DFT results

formula & case & method & remark & relative energy of the initial state (zero: separated neutral dangling bond and H$_2$S gas molecule) [eV] & transition-state energy relative to the isolated neutral dangling bond and gas-phase H$_2$S [eV] & formation energy of the final state from the neutral dangling bond and gas-phase H$_2$S [eV] \\
\hline
a Si dangling bond (backed by three O) near the interface of SiO2 on Si(001) (model 3) & 3.6 Å into the amorphous SiO2 from interface 2, total charge 0, reaction: Si• + H2S → Si-SH + H & r2SCAN & one path at one site in one model; not checked against measurements & -0.14 & 0.00 & -0.07 \\